Simulation summary

Task: estimate the PBEsol on r2SCAN+rVV10 geometries result for rutile TiO2 with 1 Gd for Ti and 1 F for O in 8 formula units (lowest arrangement found, stress-free, space group P1, the ideal rutile cell's axes a ≤ b) (remark: this method missed its lab check).
Answer: optical permittivity along a 6.02, optical permittivity along b 6.03 and optical permittivity along c 6.87

Task: estimate the LDA result for the anatase polymorph of TiO2 with 1 O-site vacancy and substitution of 2 Ti by Y per 16 formula units (zero-stress geometry in Pm, lowest-energy atomic arrangement found, directions of the perfect anatase cell, taking a ≤ b) (remark: the same calculation in PBEsol on the r2SCAN+rVV10 structure missed its lab check; the anatase cell is probably only metastable).
Answer: optical permittivity along a 6.24, optical permittivity along b 5.93 and optical permittivity along c 5.64

Task: estimate the LDA result for anatase-type TiO2 ((100) film at +1% biaxial strain, space group Imma, the ideal anatase cell's axes) (remark: the same calculation in PBEsol on the r2SCAN+rVV10 structure missed its lab check).
Answer: optical permittivity along a 6.99, optical permittivity along b 6.78 and optical permittivity along c 6.29

Task: estimate the LDA result for perovskite CaHfO3 ((111) film at -2% biaxial strain, space group P21/c, pseudocubic axes a ≤ b ≤ c) (remark: the same calculation in PBEsol on the r2SCAN+rVV10 structure missed its lab check).
Answer: optical permittivity along a 4.41, optical permittivity along b 4.52 and optical permittivity along c 4.52

Task: estimate the LDA result for perovskite SrTiO3 with 1 Ca for Sr in 8 formula units (stress-free, space group P-4m2, pseudocubic axes a ≤ b ≤ c) (remark: the same calculation in PBEsol on the r2SCAN+rVV10 structure missed its lab check).
Answer: optical permittivity along a 6.33, optical permittivity along b 6.33 and optical permittivity along c 6.40

Q: What does LDA give for a (100) superlattice of rutile TiO2 and SnO2 (2 and 2 cation planes in turn, stress-free, space group Pc, the ideal rutile cell's axes) (remark: the same calculation in PBEsol on the r2SCAN+rVV10 structure missed its lab check)?
A: The optical permittivity along a is 5.31, the optical permittivity along b is 5.55 and the optical permittivity along c is 6.17.

Q: What does PBEsol on r2SCAN+rVV10 geometries give for rock-salt MgO with 2 Be for Mg in 16 formula units (one quasi-random cell, (111) film at -2% biaxial strain, space group P1, pseudocubic axes a ≤ b ≤ c) (remark: this method missed its lab check)?
A: The optical permittivity along a is 3.16, the optical permittivity along b is 3.16 and the optical permittivity along c is 3.18.

Task: estimate the PBEsol result for perovskite-structured LaScO3 (epitaxial (110) film, in-plane biaxial strain of -2%, orthorhombic Pnma, pseudocubic cell with a ≤ b) (remark: the same calculation in PBEsol on the r2SCAN+rVV10 structure missed its lab check).
Answer: optical permittivity along a 5.13, optical permittivity along b 5.13 and optical permittivity along c 4.99